Relaxed structures from a DFT study of interstitial In near the interface of amorphous HfO2 on amorphous InGaZn4O7

They can include metastable forms and reference structures, such as a clean host or a free molecule. Learned potentials proposed many of the starting structures, and made any amorphous part.

A periodic cell (Ga11Hf40In12O157Zn44, charge +2, net moment 1 μB), relaxed in r2SCAN:
264
Lattice="11 0 0 0 11 0 0 0 26.5684" pbc="T T T"
O 4.39 8.616 0.14
O 10.959 7.116 0.532
O 2.966 6.463 0.648
O 9.723 9.497 0.849
In 1.514 2.488 0.859
O 6.78 8.963 0.904
Zn 0.178 10.768 1.048
Zn 7.343 7.1 1.095
O 6.187 5.539 1.322
Zn 5.921 1.786 1.421
O 1.31 4.454 1.471
Zn 2.869 8.349 1.46
O 1.864 9.941 1.524
O 5.187 10.969 1.54
In 7.995 10.506 1.566
O 10.888 1.552 2.019
Zn 4.434 6.002 1.963
Zn 3.342 0.031 2.153
Zn 10.186 7.923 2.152
O 7.815 1.424 2.311
O 2.651 1.829 2.486
Zn 5.551 9.117 2.499
O 5.433 3.211 2.608
O 8.927 4.1 2.638
Zn 6.953 4.341 2.679
Ga 9.324 2.335 2.751
O 8.445 7.234 2.751
O 4.254 7.778 2.882
Zn 1.488 5.144 3.217
O 3.468 5.387 3.602
O 0.139 6.489 3.622
O 7.061 9.94 3.581
Zn 1.002 1.801 3.717
In 3.754 3.191 3.737
O 10.277 9.148 3.881
O 4.005 10.555 4.015
In 9.09 5.677 4.07
Zn 5.798 0.229 4.353
O 1.738 3.489 4.434
Zn 8.222 8.634 4.381
O 9.962 1.833 4.5
O 7.148 4.821 4.623
Ga 3.646 6.995 4.607
O 2.213 8.304 4.58
Ga 0.418 7.935 4.735
Zn 10.136 10.897 4.705
O 5.046 2.023 5.038
O 1.264 0.242 5.1
Ga 2.744 9.992 5.146
Zn 6.372 3.332 5.454
O 8.332 7.168 5.613
O 5.093 7.329 5.703
O 10.103 4.919 5.807
Zn 1.104 4.659 5.907
Zn 9.573 3.045 6.05
Zn 6.577 6.099 6.048
O 8.957 10.323 6.141
O 2.441 6.045 6.286
O 6.005 10.822 6.394
Ga 1.172 1.296 6.642
O 0.141 7.907 6.558
Zn 5.409 8.95 6.671
Zn 4.67 1.314 6.774
O 7.813 2.336 6.766
Ga 7.706 0.419 6.874
O 0.474 2.953 6.896
O 5.326 4.432 6.873
O 3.308 9.421 6.865
In 9.528 6.527 7.243
O 2.848 1.082 7.394
Zn 10.288 9.516 7.42
Zn 2.032 7.691 7.473
Zn 3.737 5.275 7.583
O 0.067 0.314 7.757
O 7.682 5.481 7.823
O 6.394 8.354 8.297
In 6.591 3.603 8.386
Ga 2.747 10.421 8.424
O 5.207 1.968 8.56
O 7.723 0.186 8.748
Zn 0.601 3.776 8.671
O 10.666 5.458 8.67
O 9.496 8.319 8.8
O 1.442 9.147 8.834
O 3.424 6.915 8.872
O 2.526 4.175 8.992
Zn 3.359 2.417 9.264
In 6.814 6.439 9.424
Zn 4.67 8.313 9.401
Zn 5.811 0.395 9.486
Ga 0.416 0.772 9.516
Zn 8.89 1.535 9.557
O 4.243 10.208 9.561
O 10.664 2.435 9.792
In 7.821 9.269 9.787
O 2.179 0.767 9.856
O 5.526 4.84 9.863
O 7.77 3.005 10.152
Ga 10.237 5.858 10.379
In 0.063 8.89 10.447
O 10.112 10.878 10.417
In 2.534 5.808 10.455
O 8.431 6.159 10.821
O 6.165 7.921 10.75
O 0.665 6.921 10.925
O 3.921 2.212 11.185
O 6.658 10.885 11.249
Zn 5.048 3.86 11.389
O 8.989 8.865 11.524
In 3.344 10.98 11.521
Zn 8.35 4.327 11.594
O 10.341 4.5 11.65
Zn 10.539 2.576 11.828
In 6.848 1.88 11.875
O 1.519 9.816 11.934
O 2.043 4.59 12.14
O 3.717 6.595 12.082
Ga 5.218 7.615 12.304
O 4.294 9.21 12.31
Zn 9.29 10.683 12.256
Zn 2.459 2.705 12.357
O 8.895 1.609 12.549
Zn 8.312 7.37 12.544
Zn 2.498 8.275 12.643
O 0.85 1.732 12.947
Zn 5.866 10.337 13.039
Zn 0.428 5.493 13.079
O 4.963 4.092 13.291
O 4.278 0.543 13.426
O 6.536 6.99 13.402
O 8.148 4.216 13.513
Zn 3.301 5.176 13.579
Zn 0.953 10.793 13.717
O 9.627 6.685 13.826
O 1.457 7.139 13.789
O 10.113 9.957 13.891
O 6.621 1.893 14.011
Zn 6.417 5.053 14.018
Ga 8.363 2.515 14.346
O 2.835 2.846 14.32
O 7.048 9.559 14.293
Zn 10.818 8.146 14.357
O 10.845 4.272 14.611
Hf 4.733 2.271 14.764
O 4.429 8.221 14.898
O 2.114 9.565 14.853
Hf 0.919 2.571 15.018
Zn 3.962 10.224 14.988
Hf 9.23 5.308 15.309
O 9.682 1.708 15.364
O 3.003 5.633 15.427
Hf 8.703 10.214 15.402
Hf 6.415 7.835 15.544
O 1.101 0.711 15.566
O 7.204 5.88 15.625
Hf 2.533 7.595 15.611
O 4.692 0.737 16.131
O 8.154 3.647 16.08
O 5.021 3.757 16.1
O 8.43 8.297 16.079
O 0.6 7.857 16.224
O 7.562 0.562 16.399
O 10.214 9.938 16.664
O 1.74 3.263 16.753
O 5.358 6.642 17.038
O 5.906 9.172 17.024
Hf 1.274 10.261 16.956
O 9.706 5.98 17.105
Hf 3.295 4.601 17.161
O 2.889 8.896 17.246
Hf 8.763 2.047 17.357
Hf 6.568 4.772 17.417
Hf 10.069 7.969 17.541
Hf 5.898 0.144 17.673
O 1.951 0.705 18.11
O 10.206 3.495 18.126
O 2.882 6.318 18.167
Hf 4.48 8.012 18.217
O 10.255 0.99 18.297
O 7.308 3.054 18.373
Hf 0.913 2.316 18.528
O 4.862 4.379 18.515
O 0.306 9.342 18.738
O 7.65 5.902 18.764
O 7.634 0.52 18.862
O 8.677 8.735 18.886
O 4.799 9.967 18.983
O 2.318 3.877 19.129
O 5.16 1.571 19.208
Hf 9.534 5.132 19.206
O 0.144 6.721 19.174
Hf 9.392 10.616 19.604
O 5.599 7.464 19.837
Hf 1.775 5.72 20.05
Hf 4.2 3.312 20.103
Hf 7.641 7.716 20.287
Hf 7.23 2.088 20.367
O 0.667 2.066 20.53
O 8.639 3.716 20.482
O 2.739 7.596 20.55
Hf 1.141 8.913 20.482
Hf 4.397 0.061 20.567
O 2.43 10.422 20.582
O 10.95 4.697 20.745
O 9.011 1.19 20.833
O 8.975 6.455 20.941
O 5.892 3.501 21.117
O 10.896 10.446 21.085
O 3.368 1.757 21.182
O 3.503 5.008 21.176
O 8.372 9.563 21.265
O 6.222 0.545 21.396
Hf 10.051 2.789 21.588
Hf 4.679 7.439 21.689
Hf 1.611 0.821 21.882
O 4.706 9.51 21.89
O 10.958 8.03 22.043
O 6.703 8.037 22.15
O 1.383 5.974 22.297
Hf 10.186 5.932 22.487
O 5.721 5.936 22.625
O 7.782 2.546 22.677
Hf 6.592 10.077 22.73
O 1.685 3.223 22.936
Hf 9.889 9.911 22.863
O 10.846 1.19 22.975
Hf 6.524 4.122 23.001
O 1.65 9.729 22.97
Hf 2.894 4.674 23.126
O 10.271 3.982 23.225
O 8.243 5.518 23.434
O 3.543 7.327 23.356
Hf 1.511 7.722 23.485
O 4.592 3.525 23.636
O 8.283 10.923 23.562
O 2.428 0.993 23.781
O 8.823 8.306 23.778
Hf 7.097 7.115 24.098
O 5.712 0.617 24.217
Hf 0.499 2.496 24.533
O 10.922 6.735 24.455
O 6.038 8.916 24.5
Hf 7.734 1.539 24.66
O 10.803 9.675 24.722
O 2.42 5.706 24.832
Hf 4.071 1.911 24.862
Zn 9.113 4.186 24.926
O 7.176 3.61 24.986
Hf 1.862 10.446 24.989
O 9.522 2.115 25.127
O 5.593 6.128 25.245
O 2.147 8.435 25.292
Hf 3.901 7.17 25.468
O 2.378 2.942 25.577
Hf 9.842 8.114 25.641
O 10.95 4.136 25.748
O 3.661 0.054 25.8
O 8.186 7.007 25.897
O 0.824 0.883 26.041
Hf 5.547 10.191 26.076
O 7.265 0.404 26.315
Zn 5.901 4.419 26.277
O 5.109 2.62 26.393
Hf 1.097 5.632 26.421

A periodic cell (Ga11Hf40In12O157Zn44, charge +2, net moment 1 μB), relaxed in r2SCAN:
264
Lattice="11 0 0 0 11 0 0 0 26.5684" pbc="T T T"
O 4.386 8.593 0.137
O 10.948 7.113 0.555
O 2.946 6.456 0.654
In 1.534 2.501 0.832
O 6.767 8.954 0.925
O 9.715 9.497 0.873
Zn 0.159 10.783 1.045
Zn 7.339 7.098 1.116
O 6.178 5.539 1.326
Zn 5.916 1.781 1.43
O 1.303 4.455 1.459
Zn 2.858 8.349 1.458
O 1.86 9.948 1.478
O 5.188 10.964 1.538
In 7.984 10.504 1.58
O 10.895 1.571 2.002
Zn 4.432 6.019 1.969
Zn 3.335 0.036 2.128
Zn 10.179 7.936 2.171
O 7.825 1.437 2.288
O 2.659 1.842 2.464
Zn 5.538 9.126 2.522
O 5.444 3.211 2.612
Ga 9.329 2.355 2.731
O 8.923 4.12 2.651
Zn 6.951 4.354 2.691
O 8.437 7.253 2.772
O 4.234 7.789 2.89
Zn 1.494 5.161 3.198
O 3.471 5.395 3.596
O 0.141 6.498 3.641
O 7.049 9.96 3.59
Zn 1.006 1.823 3.697
In 3.757 3.202 3.73
O 10.278 9.165 3.888
O 3.991 10.584 3.998
In 9.079 5.701 4.086
Zn 5.78 0.23 4.377
O 1.738 3.503 4.421
Zn 8.219 8.674 4.409
O 9.97 1.859 4.482
O 7.137 4.86 4.631
Ga 3.621 7.005 4.624
O 2.205 8.344 4.588
Ga 0.418 7.952 4.748
Zn 10.148 10.928 4.68
O 5.051 2.045 5.039
O 1.269 0.277 5.101
Ga 2.747 10.027 5.148
Zn 6.388 3.35 5.457
O 8.316 7.203 5.635
O 5.064 7.354 5.731
O 10.08 4.951 5.833
Zn 1.085 4.687 5.874
Zn 9.574 3.063 6.034
Zn 6.565 6.142 6.061
O 8.936 10.36 6.095
O 2.421 6.087 6.207
O 5.983 10.829 6.415
Ga 1.179 1.331 6.639
O 0.126 7.946 6.572
O 7.812 2.372 6.736
Ga 7.688 0.456 6.842
Zn 4.678 1.353 6.777
Zn 5.353 8.942 6.79
O 0.475 2.989 6.883
O 5.331 4.466 6.86
O 3.307 9.475 6.874
In 9.498 6.567 7.268
O 2.855 1.125 7.404
Zn 10.251 9.575 7.378
Zn 3.747 5.359 7.49
Zn 2.026 7.746 7.454
O 0.045 0.37 7.751
O 7.633 5.593 7.899
In 6.574 3.713 8.406
O 6.307 8.404 8.433
Ga 2.773 10.457 8.449
O 5.238 2.026 8.55
Zn 0.602 3.842 8.643
O 7.738 0.234 8.705
O 10.692 5.541 8.68
O 3.428 6.952 8.748
O 9.454 8.412 8.79
O 1.445 9.205 8.822
O 2.531 4.216 8.934
Zn 3.365 2.468 9.227
Zn 5.812 0.426 9.445
Ga 0.442 0.843 9.5
Zn 8.911 1.586 9.483
In 6.791 6.551 9.548
O 4.25 10.226 9.631
Zn 4.59 8.275 9.694
O 10.684 2.503 9.78
In 7.774 9.354 9.843
O 2.198 0.816 9.854
O 5.481 4.948 9.917
O 7.865 3.129 10.076
In 10.988 8.972 10.339
In 2.658 5.837 10.37
Ga 10.312 5.942 10.397
O 10.122 10.978 10.411
O 8.503 6.22 10.836
O 0.747 7.037 10.887
O 6.256 8.067 10.954
O 3.946 2.296 11.119
O 6.811 0.059 11.173
Zn 4.976 3.939 11.42
In 3.378 0.032 11.531
O 9.047 8.937 11.531
Zn 8.447 4.413 11.6
O 10.464 4.562 11.65
O 3.708 7.317 11.569
In 6.891 2.079 11.742
Zn 10.557 2.606 11.81
O 1.53 9.895 11.887
O 2.321 4.718 12.141
Zn 2.095 8.126 12.281
Zn 9.385 10.751 12.27
Zn 2.528 2.687 12.415
O 8.903 1.664 12.533
Zn 8.284 7.456 12.531
Ga 5.158 7.931 12.597
O 4.683 9.734 12.644
O 0.856 1.811 12.969
Zn 0.498 5.445 13.1
Zn 6.371 10.609 13.056
O 4.973 4.107 13.342
O 3.708 0.943 13.431
O 6.563 7 13.405
O 8.105 4.148 13.476
O 1.428 7.093 13.73
Zn 1.027 10.837 13.693
O 9.574 6.664 13.828
O 6.541 1.694 13.886
Zn 3.255 4.972 13.861
O 10.184 9.967 13.898
Zn 6.439 5.109 13.965
Ga 8.303 2.438 14.318
O 7.208 9.508 14.314
O 2.748 3.095 14.415
Zn 10.763 8.108 14.36
O 10.821 4.247 14.582
O 4.513 8.05 14.629
Zn 4.008 10.262 14.593
Hf 4.657 2.253 14.734
O 2.183 9.602 14.785
Hf 0.887 2.572 15.058
O 9.622 1.601 15.344
Hf 9.215 5.278 15.299
Hf 2.583 7.671 15.445
Hf 8.807 10.225 15.44
O 1.11 0.707 15.573
O 2.932 5.693 15.579
O 7.212 5.837 15.635
Hf 6.503 7.809 15.55
O 4.717 0.654 16.002
O 8.118 3.571 16.02
O 4.924 3.72 16.13
O 8.498 8.271 16.113
O 0.644 7.86 16.156
O 7.545 0.509 16.393
O 10.285 9.916 16.714
O 1.685 3.251 16.812
Hf 1.346 10.218 16.931
O 5.352 6.611 17.008
O 5.885 9.127 16.975
O 9.741 5.937 17.076
O 2.944 8.791 17.147
Hf 8.731 2.004 17.349
Hf 3.251 4.585 17.252
Hf 6.532 4.717 17.403
Hf 5.855 0.09 17.621
Hf 10.165 7.909 17.552
O 1.947 0.667 18.118
O 10.17 3.448 18.099
Hf 4.472 7.928 18.213
O 10.213 0.954 18.318
O 7.265 2.993 18.337
O 2.945 6.269 18.383
Hf 0.876 2.263 18.548
O 4.858 4.346 18.547
O 7.646 5.831 18.719
O 0.468 9.23 18.699
O 7.586 0.454 18.85
O 8.76 8.666 18.909
O 4.757 9.918 18.948
O 5.13 1.527 19.188
O 2.294 3.826 19.174
Hf 9.522 5.086 19.194
O 0.131 6.63 19.166
Hf 9.343 10.585 19.614
O 5.605 7.431 19.847
Hf 4.184 3.272 20.128
Hf 1.761 5.671 20.123
Hf 7.196 2.042 20.338
Hf 7.644 7.693 20.299
O 8.613 3.654 20.443
Hf 4.386 0.018 20.55
O 0.611 2.025 20.543
Hf 1.141 8.898 20.516
O 2.419 10.407 20.626
O 2.689 7.553 20.698
O 8.957 1.142 20.841
O 10.902 4.655 20.776
O 8.935 6.395 20.946
O 5.887 3.45 21.127
O 10.849 10.398 21.066
O 3.361 1.719 21.181
O 3.485 4.934 21.238
O 8.321 9.533 21.259
O 6.195 0.524 21.399
Hf 9.988 2.751 21.61
Hf 4.68 7.392 21.709
Hf 1.597 0.823 21.903
O 4.718 9.468 21.869
O 10.945 7.952 22.043
O 6.705 7.991 22.169
O 1.365 5.88 22.346
Hf 10.159 5.9 22.502
O 5.726 5.893 22.64
O 7.816 2.536 22.687
Hf 6.598 10.038 22.714
O 1.645 3.098 22.899
Hf 9.916 9.876 22.894
O 10.819 1.132 22.999
Hf 6.512 4.082 23.01
O 1.536 9.69 22.981
O 10.257 3.941 23.248
Hf 2.845 4.556 23.168
O 3.569 7.342 23.388
O 8.243 5.487 23.463
Hf 1.527 7.661 23.471
O 4.583 3.472 23.631
O 8.286 10.89 23.553
O 2.475 0.902 23.77
O 8.841 8.269 23.781
Hf 7.096 7.091 24.116
O 5.712 0.601 24.224
Hf 0.45 2.467 24.546
O 10.932 6.718 24.484
O 6.061 8.904 24.504
Hf 7.729 1.497 24.66
O 2.419 5.682 24.828
O 10.761 9.701 24.782
Hf 4.076 1.856 24.866
Zn 9.088 4.162 24.948
O 7.15 3.568 24.995
Hf 1.844 10.411 25.005
O 9.502 2.091 25.168
O 5.592 6.105 25.256
O 2.123 8.401 25.287
O 2.362 2.938 25.508
Hf 3.897 7.142 25.477
Hf 9.841 8.103 25.661
O 3.655 0.024 25.822
O 10.936 4.122 25.758
O 8.18 7.004 25.916
O 0.832 0.886 26.04
Hf 5.547 10.164 26.085
O 7.265 0.374 26.314
Zn 5.885 4.394 26.293
O 5.07 2.606 26.411
Hf 1.078 5.639 26.411

A periodic cell (Ga11Hf40In12O157Zn44, charge +2, net moment 1 μB), relaxed in r2SCAN:
264
Lattice="11 0 0 0 11 0 0 0 26.5684" pbc="T T T"
O 4.425 8.627 0.081
O 2.966 6.502 0.628
O 10.975 7.137 0.577
In 1.566 2.546 0.798
O 6.813 8.986 0.893
O 9.748 9.52 0.895
Zn 0.174 10.826 1.01
Zn 7.351 7.122 1.121
O 6.196 5.536 1.335
Zn 2.847 8.412 1.305
Zn 5.939 1.828 1.427
O 1.363 4.496 1.44
O 5.216 0.01 1.502
O 1.872 10 1.48
In 8.02 10.544 1.561
Zn 4.427 6.022 1.886
O 10.926 1.621 1.959
Zn 3.365 0.078 2.093
Zn 10.2 7.968 2.19
O 7.851 1.486 2.252
O 2.683 1.883 2.447
Zn 5.591 9.231 2.468
Ga 9.362 2.381 2.692
O 5.508 3.172 2.75
O 8.945 4.146 2.681
Zn 6.979 4.37 2.683
O 4.315 7.857 2.748
O 8.445 7.287 2.796
Zn 1.485 5.192 3.186
O 3.47 5.487 3.591
O 7.082 10.018 3.581
Zn 1.032 1.843 3.664
In 3.74 3.241 3.736
O 0.144 6.509 3.663
O 10.328 9.166 3.918
O 4.038 10.555 3.951
In 9.08 5.734 4.099
Zn 5.785 0.277 4.385
O 10.026 1.846 4.43
O 1.729 3.548 4.403
Ga 3.698 7.199 4.365
Zn 8.254 8.738 4.438
O 7.112 4.882 4.642
O 2.239 8.38 4.582
Zn 10.191 10.931 4.684
Ga 0.463 7.937 4.785
O 1.35 0.345 5.094
O 4.939 2.074 5.142
Ga 2.786 10.074 5.14
Zn 6.295 3.375 5.391
O 8.248 7.23 5.67
O 4.934 7.346 5.764
Zn 9.642 3.039 5.946
Zn 1.044 4.655 5.892
O 10.027 4.953 5.856
Zn 6.597 6.193 6.021
O 8.915 10.338 6.046
O 2.16 6.088 6.414
O 5.999 10.844 6.383
O 7.872 2.329 6.583
O 0.014 7.937 6.56
Ga 1.229 1.343 6.657
Ga 7.707 0.415 6.881
Zn 4.655 1.254 6.861
O 0.472 2.978 6.908
O 5.336 4.647 6.893
Zn 5.312 9.018 6.852
O 3.389 9.695 6.864
Zn 3.964 6.121 7.055
In 9.456 6.583 7.302
Zn 10.172 9.549 7.366
O 2.844 1.213 7.584
O 0.084 0.286 7.661
Zn 1.609 7.375 7.805
O 7.718 5.471 8.005
In 7.226 3.438 8.286
Zn 4.411 3.961 8.419
O 6.252 8.251 8.382
O 5.415 2.203 8.49
Ga 2.633 10.358 8.483
Zn 0.592 3.914 8.649
O 7.63 0.246 8.708
O 10.839 5.695 8.692
O 3.463 6.912 8.824
O 9.373 8.393 8.768
O 1.386 9.026 8.831
O 2.561 4.045 9.098
Ga 0.117 0.899 9.392
Zn 2.85 2.169 9.415
Zn 5.713 0.521 9.529
In 6.705 6.394 9.602
O 4.165 10.246 9.634
Zn 4.582 8.308 9.693
O 10.701 2.608 9.79
In 7.677 9.309 9.831
O 1.876 0.576 9.904
O 5.207 4.879 10.104
O 7.522 3.116 10.421
Ga 10.324 5.945 10.44
In 10.906 8.97 10.36
O 9.967 10.909 10.368
Zn 8.297 1.251 10.486
In 3.112 5.641 10.511
O 8.472 6.112 10.839
O 6.199 7.986 10.916
O 3.962 2.022 11.02
O 0.618 7.108 11.019
O 6.841 0.023 11.078
In 5.637 3.205 11.429
O 8.977 8.871 11.534
In 3.289 10.907 11.598
Zn 8.529 4.323 11.697
O 10.504 4.556 11.678
O 3.703 7.323 11.668
Zn 10.743 2.6 11.768
O 1.469 9.84 11.978
O 2.36 4.659 12.208
Zn 1.998 8.021 12.23
Zn 9.435 10.609 12.333
O 9.079 1.57 12.357
Zn 2.681 2.649 12.482
Zn 8.29 7.379 12.541
Ga 5.175 7.979 12.631
O 4.753 9.784 12.637
O 0.97 1.828 13.002
Zn 6.42 10.801 12.965
Zn 0.536 5.449 13.117
O 5.084 4.046 13.251
O 6.553 7.002 13.421
O 3.697 0.97 13.451
O 8.146 4.092 13.557
O 6.49 1.705 13.693
O 9.571 6.619 13.841
O 1.425 7.091 13.789
Zn 1.017 10.857 13.76
Ga 8.271 2.267 13.932
Zn 3.391 4.988 13.851
Zn 6.471 5.094 14.025
O 10.207 9.935 13.954
O 7.185 9.599 14.293
Zn 10.728 8.075 14.383
O 2.893 3.137 14.471
O 10.896 4.246 14.624
O 4.519 8.127 14.645
Zn 4.086 10.258 14.615
Hf 4.765 2.216 14.759
O 2.214 9.709 14.883
Hf 1.046 2.649 15.05
O 9.362 1.538 15.22
Hf 9.255 5.236 15.347
Hf 2.59 7.711 15.444
Hf 8.763 10.281 15.45
O 0.964 0.798 15.626
O 3.044 5.74 15.558
O 7.256 5.883 15.63
Hf 6.524 7.838 15.553
O 4.752 0.651 16.023
O 5.049 3.753 16.08
O 8.483 8.305 16.118
O 8.162 3.721 16.208
O 0.654 7.93 16.162
O 7.515 0.486 16.515
O 10.248 9.957 16.734
O 1.784 3.284 16.834
Hf 1.324 10.239 16.915
O 5.388 6.592 17.019
O 5.872 9.116 17
O 9.8 5.986 17.092
Hf 3.334 4.617 17.242
O 2.935 8.77 17.182
Hf 8.721 2.06 17.271
Hf 6.598 4.721 17.402
Hf 10.157 7.956 17.543
Hf 5.851 0.075 17.693
O 1.948 0.671 18.112
O 10.23 3.489 18.068
Hf 4.488 7.924 18.212
O 10.17 1.01 18.313
O 7.249 2.902 18.359
O 2.981 6.256 18.393
Hf 0.892 2.276 18.537
O 4.896 4.298 18.535
O 7.696 5.831 18.739
O 0.457 9.271 18.686
O 8.778 8.657 18.928
O 7.519 0.329 18.981
O 4.749 9.883 18.996
O 5.107 1.5 19.212
O 2.322 3.823 19.198
Hf 9.582 5.1 19.189
O 0.187 6.679 19.212
Hf 9.35 10.6 19.597
O 5.626 7.399 19.848
Hf 4.197 3.251 20.124
Hf 1.799 5.668 20.128
Hf 7.218 2.012 20.341
Hf 7.666 7.662 20.288
O 8.652 3.641 20.41
O 0.621 2.01 20.528
Hf 1.136 8.869 20.485
Hf 4.39 -0.001 20.587
O 2.427 10.378 20.643
O 2.711 7.551 20.708
O 10.936 4.657 20.779
O 8.983 1.131 20.86
O 8.967 6.383 20.957
O 5.909 3.439 21.124
O 10.867 10.378 21.063
O 3.364 1.71 21.191
O 3.52 4.934 21.256
O 8.343 9.519 21.282
O 6.19 0.535 21.449
Hf 10.007 2.754 21.596
Hf 4.703 7.373 21.701
Hf 1.604 0.813 21.894
O 4.761 9.44 21.877
O 10.968 7.947 22.055
O 6.74 7.951 22.159
O 1.391 5.881 22.36
Hf 10.191 5.9 22.499
O 7.858 2.546 22.683
O 5.731 5.887 22.68
Hf 6.662 10.002 22.674
O 1.645 3.09 22.872
Hf 9.95 9.877 22.892
O 10.837 1.124 23.007
Hf 6.524 4.074 22.995
O 1.525 9.703 23.005
O 10.279 3.942 23.247
Hf 2.855 4.535 23.169
O 3.595 7.401 23.389
O 8.269 5.483 23.471
Hf 1.553 7.67 23.472
O 4.601 3.466 23.628
O 8.312 10.885 23.555
O 2.519 0.904 23.757
O 8.874 8.263 23.791
Hf 7.133 7.089 24.12
O 5.729 0.639 24.271
Hf 0.455 2.488 24.528
O 10.967 6.728 24.51
O 6.114 8.92 24.483
Hf 7.762 1.502 24.635
O 2.456 5.706 24.813
O 10.766 9.726 24.808
Hf 4.094 1.866 24.874
Zn 9.098 4.173 24.945
O 7.149 3.561 24.987
Hf 1.857 10.431 24.995
O 9.519 2.118 25.179
O 5.628 6.128 25.283
O 2.128 8.417 25.302
Hf 3.937 7.165 25.437
O 2.372 2.98 25.462
Hf 9.865 8.117 25.671
O 3.666 0.045 25.833
O 10.953 4.146 25.764
O 8.21 7.004 25.932
O 0.86 0.922 26.023
Hf 5.587 10.202 26.042
O 7.306 0.399 26.304
Zn 5.9 4.407 26.27
Hf 1.094 5.674 26.38
O 5.029 2.661 26.462
